DFT results

rock-salt magnesium selenide, at p = 6 GPa by GW (G0W0@LDA) → theoretical direct band gap 4.224 eV [observed: MgSe (zinc blende, F-43m) at ambient pressure: band gap = 4.05 eV (300 K)]
half-Heusler HfNiSn in F-43m by PBEsol → theoretical direct band gap 1.078 eV